Within optB88-vdW//rev-vdW-DF2, the reaction Mo((CH3)3CN)2(N(CH3)2)2* → Mo((CH3)3CN)(N(CH3)2)2* + (CH3)3CN* on Mo(110) precovered with 4.6 H per nm² (1.75 nm² cell) (remark: the same calculation in rev-vdW-DF2 missed its lab check on clean surfaces' barriers) is found to have an activation barrier from the adsorbed reactant of 0.49 eV, an energy of the transition state relative to the gas-phase reactant of -4.13 eV and an energy of the transition state less that on the clean surface, both relative to the gas of 0.11 eV.

Within optB88-vdW//rev-vdW-DF2, the reaction cyclo[CCHCHCHCH]* → cyclo[CCCHCHCH]* + H* on Ru(10-11) (remark: the same calculation in rev-vdW-DF2 missed its lab check) is found to have an activation barrier from the adsorbed reactant of 0.62 eV.